With MS0, we obtain for gallium on the silicon site in beta-silylpotassium (1-in-8 replacement) (remark: doubtful: it includes the strain energy of another functional's geometry) a substitutional energy of 0.88 eV.
Calculations on a slab cut parallel to the (10-10) plane of Zr6CO2 (film thickness ~15 Å, plane indexed on the ordered lattice, N replacing the outermost O atoms) with DFT-r2SCAN yield a workfunction of 3.07 eV.
Calculations on the V8W(101) surface (space group I4/mmm) (11.3 Å thick film) with DFT-r2SCAN yield an electronic density of states near the Fermi level (within about 0.2 eV) of 1.245 states/eV per atom.
With HLE17, we obtain for NiSnF6 (space group R-3) a maximum local spin moment of 1.750 Bohr magnetons.
With DFT-PBEsol, we obtain for cadmium on the gold site in NiAs-type AuSn (1-in-16 replacement) a substitutional energy of 0.53 eV.
With r2SCAN+rVV10, we obtain for Ti6MoCo5 (space group Cmmm) a mean atomic volume of 13.2 Å3/atom.
Calculations on Ti2Rh9Cu (space group P4/mmm) with DFT-HSE06 yield an electronic density of states near the Fermi level (within about 0.4 eV) of 0.582 states/eV per atom.
With HISS, we obtain for ordered Cd0.75Zn0.25S (space group Amm2) a theoretical largest eigenvalue gap in the neighborhood of the Fermi level of 2.700 eV and a theoretical E_gap (HOMO-LUMO) of 2.700 eV.
With DFT-PBEsol, we obtain for MgLuNO (space group P4/mmm) a B0 of 167 GPa.
Calculations on a sheet of WMoS3Se with DFT-PBEsol (remark: doubtful) yield an electron affinity (EA) of 4.20 eV.
With optB88-vdW, we obtain for the Sc5Ru4In(101) surface (space group P4/mmm) (9.4 Å thick film) (remark: doubtful: it includes the strain energy of another functional's geometry) an E_surf of 2.11 J m-2.
Calculations on a neutral La vacancy (15-fold site) in La3Pt3Ge (space group P-1) (28-atom cell, from the pure elements) with SevenNet-0 (machine-learned potential) yield a formation energy E_f of 2.91 eV.
Calculations on tellurium on the sulfur site (site 2 of 3) in InPS3Se (space group P1) (1-in-18 replacement) with DFT-HSE06 yield a theoretical largest eigenvalue gap in the neighborhood of the Fermi level of 2.939 eV and a theoretical E_gap (HOMO-LUMO) of 2.939 eV.
Calculations on Hf3Zr2C2N3 (space group I4mm) with HISS yield an electronic density of states near the Fermi level (within about 0.4 eV) of 0.201 states/eV per atom.
With DFT-r2SCAN, we obtain for Fe2GaB2 (space group Cmmm) an electronic density of states near the Fermi level (within about 0.4 eV) of 0.260 states/eV per atom, a spin polarization around the Fermi energy of -5.15 % and a maximum local spin moment of 1.614 Bohr magnetons.
With DFT-HSE06, we obtain for Ni4CoAu2In3 (space group Pm) a theoretical energy band gap of 0.00 eV.
Calculations on the Sr3PtGa3Ge2(10-10) surface (space group P-62m) (12.4 Å thick film) with DFT-HSE06 yield a theoretical energy band gap of 0.00 eV.
With DFT-r2SCAN, we obtain for the neutral chromium vacancy (site 2 of 3) in Cr3NbTi2N6 (space group P3m1) (48-atom simulation cell) an average displacement of first-nearest-neighbor atoms away from the defect site of 0.116 angstrom and a largest displacement magnitude among host-lattice atoms of 0.141 angstrom.
With DFT (LDA), we obtain for Lu2NbVO8 (space group I-4m2) a mean atomic volume of 12.8 Å3/atom.
With DFT-r2SCAN, we obtain for the Co4Cu(10-11) surface (space group R-3m) (6.4 Å thick film) an electronic density of states near the Fermi level (within about 0.2 eV) of 0.756 states/eV per atom, a spin polarization around the Fermi energy of -62.26 % and a maximum local spin moment of 2.087 Bohr magnetons.
Calculations on the Ta4Ru(100) surface (space group I4/m) (3.6 Å thick film) with DFT-r2SCAN yield an E_surf of 3.00 J m-2.
Calculations on HfVS2Se2 (space group C2/m) with MACE-MPA-0 (machine-learned potential) (remark: doubtful: it includes the strain energy of another functional's geometry) yield a formation energy per atom of -1.09 eV per atom.
With DFT-r2SCAN, we obtain for Ga6PAs4Sb (space group Pm) an a-axis length of 6.995 angstrom, a lattice parameter b of 4.041 angstrom and a lattice parameter c of 9.885 angstrom.
Calculations on LaZnGe (space group Cmcm) with DFT-r2SCAN yield a mean atomic volume of 23.1 Å3/atom.
With DFT-HSE06, we obtain for vanadium on the molybdenum site (next to 4 Mo and 4 Nb) in Nb2WMo4 (space group R3m) (1-in-16 replacement) (remark: doubtful: it includes the strain energy of another functional's geometry) a substitutional energy of 0.03 eV.
With DFT-r2SCAN, we obtain for tin on the calcium site in CaLa2RuO6 (space group P2_1/c) (1-in-4 replacement) an a-axis length of 5.667 angstrom, a lattice parameter b of 5.901 angstrom, a lattice parameter c of 9.807 angstrom, a mean distance between the dopant and its 6 nearest neighbours of 2.085 angstrom and a lattice volume change on a per-atom basis of -0.770 %.
With optB86b-vdW, we obtain for lutetium on the niobium site in wolframite indium niobate (Lu doping level: 25%) a net spin magnetization integrated over the cell of 2 Bohr magnetons and a maximum local spin moment of 0.453 Bohr magnetons.
With DFT-r2SCAN, we obtain for the neutral antimony vacancy (3-fold site) in a sheet of Sb2AsS2 (30-atom simulation cell) a separation of the outermost nuclei along the surface normal of 2.613 angstrom, an average displacement of first-nearest-neighbor atoms away from the defect site of -0.007 angstrom and a largest displacement magnitude among host-lattice atoms of 0.341 angstrom.
With DFT-PBEsol, we obtain for YRu4As2P10 (space group P1) an electronic density of states near the Fermi level (within about 0.4 eV) of 0.206 states/eV per atom and a ΔH_mix relative to YRu4P12 (Im-3) and YRu4As12 (Im-3) of 14.22 meV/atom.
With HSEsol+SOC, we obtain for the (100) surface of TaPt2Ni (space group Pmmn) (6.6 Å film) an electronic density of states near the Fermi level (within about 0.2 eV) of 0.288 states/eV per atom.
With SevenNet-0 (machine-learned potential), we obtain for U4PdPt3Au16 (space group P-43m) a highest Gamma-point phonon wavenumber of the calculated cell of 228.2 cm^-1.
Calculations on a neutral germanium-on-gold antisite defect (4-fold site) in La2MnAu3Ge4 (space group P-4m2) (30-atom supercell, referenced to the pure elements) with DFT-HSE06 (remark: doubtful: it includes the strain energy of another functional's geometry) yield a formation energy E_f of 1.61 eV.